Calculated properties

An O atom (bonded to 1 In, 1 Ga and 2 Zn at 1.85 to 2.19 Å) in amorphous In-Ga-Zn oxide (In:Ga:Zn = 2:1:2) (defect-free, quenched sample 4) was studied in r²SCAN (remark: such values missed their lab check; a learned potential made the glass), where its quadrupole coupling C_Q of ¹⁷O equals 2.71 MHz and its field-gradient asymmetry η equals 0.86.